First-principles data

DFT-HSE06 predicts that a Si dangling bond (backed by three N) with B in place of the Si near the interface of SiO2 on Si3N4 (2.0 Å into the amorphous Si3N4 from interface 1) (remark: one site in one model; not checked against measurements) has a passivation reaction energy (negative if exothermic) exchanging atoms with α-rhombohedral B and Si (Fermi level at mid-gap of amorphous Si3N4) of -1.24 eV.

DFT-r2SCAN gives a Si dangling bond (backed by one Ge, one O and one Si) with B in place of the Si near the interface of HfO2/SiO2 on Si0.75Ge0.25(001) strained to Si (0.6 Å into the Si0.75Ge0.25 from interface 1, the upper (001) face of Si0.75Ge0.25 against SiO2) (remark: one site in one model; not checked against measurements) a passivation reaction energy (negative if exothermic) exchanging atoms with α-rhombohedral B and Si (Fermi level at mid-gap of Si0.75Ge0.25) of -0.32 eV.

HISS predicts that a Si dangling bond (backed by three O) with B in place of the Si near the interface of SiO2 on Si0.75Ge0.25(110) strained to Si (depth in a-SiO$_2$ = 4.3 Å, relative to interface 2) (remark: one site in one model; not checked against measurements) has a passivation reaction energy (negative if exothermic) exchanging atoms with α-rhombohedral B and Si (Fermi level at mid-gap of Si0.75Ge0.25) of -1.53 eV.

DFT-HSE06 gives a Si dangling bond (backed by two Si and one O) with B in place of the Si near the interface of HfO2 on Si(001) (0.5 Å beneath the top (001) surface of Si in contact with HfO$_2$, interface 1) (remark: one site in one model; not checked against measurements) a passivation reaction energy (negative if exothermic) exchanging atoms with α-rhombohedral B and Si (Fermi level at mid-gap of Si) of -0.06 eV.